Calculated properties

HSE06 predicts that trigonal Co2 Ge1 Zn2 (P-3m1) has a compression modulus of 145 GPa.
LDA predicts that rhombohedral Al2 As5 B2 In1 (R3m) ([11-20], [0001] shear strain component = +1.12%) has a calculated VBM–CBM gap of 0.0 eV.
HSE06 gives tetragonal Cd1 Cu2 O2 S2 Sr2 (I4/mmm) a calculated lowest direct bandgap of 2.195 eV.
r²SCAN gives Sn3Si5GeC3 (Cm) (-1.5% biaxial strain in the (001) plane) (remark: without LO-TO splitting) a highest optical phonon frequency at Γ of 723 cm-1.
r²SCAN+SOC predicts that triclinic Li2 S3 Se1 Sn1 Zn1 (P1) has a m_e* of 0.37 m₀.
r²SCAN gives monoclinic Cs2 S3 Si1 (C2/m) (-0.75% [010] uniaxial strain) (remark: without LO-TO splitting) a highest optical phonon frequency at Γ of 583 cm-1.
PET-OMat-S+D3(BJ) (machine-learned potential) gives monoclinic Br1 Cl2 Tl1 (Cm) a Voigt–Reuss–Hill shear modulus of 5.99 GPa, a Hill Young's modulus E_H of 15.49 GPa and a ν_VRH of 0.293.
optB88-vdW gives HfS2 (P63mc) a calculated lowest direct bandgap of 1.943 eV.
GW (G0W0 from PBEsol) predicts that cubic Al3 Hf1 (Pm-3m) (at 12 GPa) has an average DOS within approximately ±0.2 eV of the Fermi level of 0.436 states/eV per atom and an average band velocity magnitude at E_F of 7.861 10⁵ m/s.
PET-OMat-S+D3(BJ) (machine-learned potential) gives CsSrSb (P4/nmm) a compression modulus of 16 GPa.
r²SCAN+SOC predicts that orthorhombic B1 Ga1 P1 Sb1 (I212121) has a formation energy from the elements of 0.0 eV/atom.
RS-DDH predicts that tetragonal Cu1 K1 O2 Rb4 Se1 (P4/mmm) has a calculated VBM–CBM gap of 3.3 eV.
r²SCAN predicts that tetragonal Ga2 Si1 Te1 (I-42d) has a unit-cell edge length a of 5.908 Å, a c lattice constant of 11.83 Å, a crystallographic density D_x of 4.749 g/cm³, a mean nearest-neighbour (NN) spacing of 2.485 Å and a mean separation ⟨d⟩ between silicon and its 4 closest neighbors of 2.400 Å.
r²SCAN predicts that Al2CO (P-4m2) (-1% biaxial strain in the (001) plane) has an E(ε) − E(0) of 1.793 meV atom⁻¹ and an avg. in-plane stress (+ = tension) of -2.528 GPa.
PBEsol gives orthorhombic Cd2 Hg2 S5 Sn1 (Imm2) a calculated VBM–CBM gap of 0.2 eV.
r²SCAN+D3(BJ) predicts that monoclinic F1 Li1 O3 Te1 (C2/m) (remark: without LO-TO splitting) has a highest optical phonon frequency at Γ of 893 cm-1.